First-principles data

Crystal & Space group & Case & Method & Remark & Theoretical bandgap energy [eV] & observed \\
\hline
Ta$_2$VB$_4$ & Immm & - & mBEEF & - & 0.0 & - \\
Ta$_2$Fe$_3$Ni & R$\bar{3}$m & - & PBEsol+DMFT & - & 0.0 & - \\
BaAl$_2$SiSe$_6$ & P1 & +2.4% (010) biaxial strain & GW (G₀W₀@HSE06) & - & 4.2 & - \\
Mg$_2$TiGeO$_6$ & R3 & - & LDA & - & 3.2 & - \\
Cs$_3$WO$_3$F$_3$ & R3 & - & LDA & - & 4.5 & - \\
LaPdGe & I41md & - & r2SCAN & - & 0.0 & - \\
ordered Sc$_{0.75}$Al$_{0.25}$N & R$\bar{3}$m & +2% (0001) biaxial strain & PBEsol & doubtful: the gap is so narrow that the bands may be crossed or inverted & 0.1 & - \\
BaAlGaSe4 & Ama2 & - & HSE06 & - & 3.4 & - \\
Sr2ZnGa3Al4 & P-4m2 & on the lattice of La2ZnGa3Al4 & HSE06 & - & 0.0 & - \\
cubic AlN & F$\bar{4}$3m & -1% (001) biaxial strain & GW (G₀W₀@PBE) & - & 4.6 & unstrained AlN (zinc blende, F-43m): band gap = 5.34 eV (indirect) \\
Cu3Au-type Pt$_3$In & - & uniaxially strained by +0.75% along [111] & HSE06 & - & 0.0 & unstrained Pt3In (Cu3Au type, Pm-3m): band gap = 0 eV (a metal, no gap) \\
ordered Hf$_{0.5}$Zr$_{0.5}$Ir$_2$Ga & Cmmm & - & PBEsol & - & 0.0 & - \\
B$_2$PAs & P$\bar{4}$m2 & +0.75% (100) biaxial strain & HSE06 & - & 1.7 & - \\
ordered Mg$_{0.2}$Cd$_{0.8}$S$_{0.4}$Se$_{0.6}$ & R3m & constrained to the MgZn$_4$S$_2$Se$_3$ lattice & vdW-DF3-opt1 & - & 0.8 & - \\
zinc-blende InSb & F$\bar{4}$3m & - & r2SCAN & doubtful: the gap is so narrow that the bands may be crossed or inverted & 0.0 & band gap = 0.18 eV (sphalerite, at Γ) \\
In$_2$Te$_3$ & I4$_1$md & - & HSE06 & - & 2.0 & In2Te3 (α, F-43m): band gap = 1.2 eV (0 K) \\
Mg$_2$AlGeP & P2$_1$/m & - & r2SCAN & - & 0.0 & - \\
cubic perovskite SrHfO$_3$ & - & at 10 gigapascals & PBEsol & - & 3.8 & SrHfO3 (cubic perovskite, Pm-3m) at ambient pressure: band gap = 6.1 eV \\
RhCu$_5$ & P2/m & - & optB88-vdW & - & 0.0 & - \\
Hf$_4$C & Pm$\bar{3}$m & - & HSE06 & - & 0.0 & - \\
TaPb$_2$CGe$_2$ & I$\bar{4}$m2 & - & HSE06 & - & 0.0 & - \\
PdB & I41/amd & - & HSE06 & - & 0.0 & - \\
Cd$_6$PbTe$_7$ & R3m & - & PBEsol & - & 0.8 & - \\
ordered Mg$_{0.4}$Cd$_{0.6}$S$_{0.6}$Se$_{0.4}$ & R3m & +1.5% (0001) biaxial strain & HSE06 & - & 1.9 & - \\